Simulation summary

Within rev-vdW-DF2, atomic O on the N-terminated ε-TaN(10-11) surface (1.2 O atoms/nm², most stable site) is found to have a largest displacement of a host atom of 0.08 Å and a strain energy of the host lattice of 0.18 eV.
the saddle-point configuration for an inward F hop at the Al-terminated RuAl(100) surface (5.6 fluorine atoms per square nanometre adsorbed (4 per cell), the most weakly bound one between its most stable site up to 2.15 Å deep and its most stable site 2.15 to 4.3 Å deep, the others staying on the surface) was studied in rev-vdW-DF2 (remark: the saddle leads to a state with another adatom moved), where its largest displacement of a host atom (in the cell, from all its F atoms together) equals 0.57 Å and its strain energy of the host lattice (in the cell, from all its F atoms together) equals 2.70 eV.
Within rev-vdW-DF2, interstitial hydrogen just below the silicon-terminated (021) surface of ZrSi<sub>2</sub> (axes c < a < b, 1.6 H atoms/nm², most stable site 2.58–5.16 Å below the surface) is found to have a largest displacement of a host atom of 0.16 Å and a strain energy of the host lattice of 0.17 eV.
C absorbed interstitially below the ferromagnetic Ni(111) surface (2.1 carbon atoms per nm², in the most stable of the sites lying up to 2.15 Å under the surface) was studied in rev-vdW-DF2, where its largest displacement of a host atom equals 0.21 Å and its strain energy of the host lattice equals 0.49 eV.